{"compound": "amorphous SiO2 with 4.1 OH per nm²", "system": "C atom (in a molecule with no bond to the surface; bonded to 2 F and C; one of 2 alike) of intact adsorbed hexafluorobutadiene, coverage 0.69 per nm²", "method": "r2SCAN ΔSCF on r2SCAN+rVV10 geometries", "remark": "not checked against measurements; one small patch, and a learned potential made the glass; the surface is metastable, as it has a lower form", "C 1s core-level shift with respect to C bound to 2 F and another C in gaseous C4F6 [eV]": -0.63, "ΔBE_initial-state(C 1s) vs. C bonded to 2 F and C in C4F6(g) [eV]": 0.13, "core-hole screening contribution to the C 1s binding energy shift with respect to C bound to 2 F and another C in gaseous C4F6 [eV]": -0.76}